Calculated properties

r2SCAN ΔSCF on r2SCAN+rVV10 geometries run on silanol-terminated SiO2 (α-cristobalite, (101) face) with 4.9 single ≡Si–OH sites per nm², C atom (in C5H5Ni; bonded to H, 2 C and Ni; one of 5 alike) of the adsorbed product of the step O-H* + NiCp2 → O-Ni(C5H5)* + CpH, surface coverage 0.61 nm⁻² (remark: its lab check passed, but had no case like this; the product may have lower forms) finished: C 1s core ionization energy (relative to the vacuum level of the surface with no adsorbate, calibrated using one experimental peak) = 290.61 eV
HSE06 ΔSCF on r2SCAN+rVV10 geometries run on a-HfO2 (6.7 F/nm²), C atom (bonded to H, 2 C and Ru; one of 10 alike) of intact adsorbed RuCp2, surface coverage 0.84 nm⁻² (remark: its lab check passed, but had no case like this; one small patch, and a learned potential made the glass; the surface is metastable, as it has a lower form) finished: C 1s core ionization energy (relative to the vacuum level of the surface with no adsorbate, calibrated using one experimental peak) = 290.61 eV
HSE06 ΔSCF on r2SCAN+rVV10 geometries run on hydroxylated monoclinic ZrO2(001), with 7.5 bridging OH per nm², C atom (in C12H29N3Ta; bonded to N and 3 C) of the adsorbed product of the step O-H* + Ta(NtBu)(NEt2)3 → O-Ta(NtBu)(NEt2)2* + HNEt2, coverage 0.93 per nm² (remark: its lab check passed, but had no case like this; the product may have lower forms) finished: C 1s core ionization energy (relative to the vacuum level of the surface with no adsorbate, calibrated using one experimental peak) = 290.60 eV